Calculated properties

1. wurtzite BeO with Zn on 8.33% of the cation sites, stress-free, one quasi-random Be44Zn4O48 cell: HSE06 hybrid DFT (remark: this method missed its lab check) calculated band gap (counting any defect levels) 7.81 eV
2. AlIr in Pm-3m, No. 221, substitutional Co on the Al sublattice at an anti-phase boundary on (110), 1/2[1-11] shift, after a sideways translation away from the ideal geometry: r2SCAN meta-GGA (remark: not checked against measurements; an electronic state is unsure; the reference site may not be converged; a structure wasn't relaxed in its final electronic state) segregation energy (on the site nearest the fault plane, negative if bound) 0.486 eV, segregation energy (on the lowest site near the fault, negative if bound) 0.433 eV
3. O-site N dopant in amorphous InGaZnO (In/Ga/Zn = 5/1/6), site-averaged: HISS (remark: a learned potential made the glass; not checked against measurements, and a related check on crystals missed; a single hole may be bound too weakly) transition level below conduction band (+1/0) 1.02 eV, transition level below conduction band (0/-1) 0.79 eV, transition level above valence band (+1/0) 2.01 eV, transition level above valence band (0/-1) 2.24 eV
4. pristine Cu(111), reaction HfCl4 → HfCl3* + Cl* at a full inhibitor layer of acetic acid (bound by AcOH → C2H3O2* + ½ H2; 6.7 per nm²), A = 1.48 nm² per cell: rev-vdW-DF2//r2SCAN+rVV10 (remark: not checked against measurements; from a constrained structure, not a true saddle; the inhibitors move aside, over an unknown barrier; the top may be a constrained point on the way into the layer) transition-state energy (relative to the separated reactants) -0.39 eV, shift of the transition-state energy by the inhibitor (inhibited less uninhibited surface, each at its best site) 0.25 eV
5. (110) AlRh surface in Pm-3m, No. 221: r2SCAN+rVV10//rev-vdW-DF2 (remark: not checked against measurements) surface energy 2.27 J/m2
6. hydroxylated α-Al2O3(1-102) surface with 4.1 terminal and 4.1 bridging OH groups per nm², band of the bend of OH bonded to Al (5 modes per cell), in-plane cell area of 1.2 nm²: rev-vdW-DF2 (remark: such values missed their lab check in r2SCAN+rVV10) harmonic wavenumber (intensity-weighted mean) 744 cm-1
7. amorphous InGaZnO4 of low density (4.75 g/cm³), O atom (bonded to 2 In and 1 Zn; 3.71 Å from the defect) at interstitial H (charge -1; as a hydroxyl; nearest metals Ga at 2.3 Å, In at 2.6 Å, Zn at 3.0 Å, Ga at 3.1 Å and In at 3.1 Å): HSE06 on r2SCAN geometries (remark: such values missed their lab check; a learned potential made the glass; metals trap two of the electrons, and in HSE06 such forms are almost never as stable as charge +1; the sign means little, as η is near 1) quadrupole coupling C_Q of ¹⁷O -5.78 MHz
8. Pt/a-Al2O3/Pt junction with (111)-oriented electrodes, Al atom (bonded to 3 O at 1.74 to 1.78 Å and 1 Pt at 2.45 Å; 2.1 Å into the amorphous Al2O3 from the electrode's outer plane) in a stack: PBEsol ΔSCF on r2SCAN geometries (remark: atoms' shifts narrowly missed their lab check; one small model of the interface; the oxide's binding energies are probably too high) core-level Al 2p binding energy (from the Fermi level, calibrated to one measured line) 73.05 eV
9. the reaction SiClF* → SiCl* + F* on Ni/Si-terminated NiSi(010) (axes b < a < c): rev-vdW-DF2 (remark: this method missed its lab check) activation barrier from the adsorbed reactant 0.38 eV
10. Ga2O3 in R-3c, No. 167, γ-line for a rigid shift of 1/3[2-1-10] on the (01-12) plane, slip between atomic layers separated by 1.43 Å: HSE06 on r2SCAN geometries (remark: not checked against measurements; a relaxation didn't converge; the crystal came apart on this path, so it's no barrier to slip) unstable stacking fault energy (relaxed only along the normal) 3479 mJ/m²
11. amorphous Ta2O5 with 4.7 OH per 100 Å² of surface, H2O adsorbed on a full inhibitor layer of butylphosphonic acid (bound by BuPO3H2 + OH* → PC4H10O3* + H2O; 4.7 per nm²), cell footprint 1.27 nm², gas pressure set to 10 Pa: transition-state theory on rev-vdW-DF2//r2SCAN+rVV10 (remark: r2SCAN+rVV10 missed its lab check on layers' densities and losses; one patch of a glass that a learned potential made; the reference surface relaxed to a lower form; the slab has a lower form) log10 of the equilibrium fractional coverage by the intact molecule, ignoring reactions (250 °C) -6.8
12. gaseous CoH(chd)⁺, doublet, rearranged, cation of: (1,3-cyclohexadiene)hydridocobalt: ωB97X-D3(BJ) shortest Co-H distance 2.035 Å, shortest Co-C distance 2.015 Å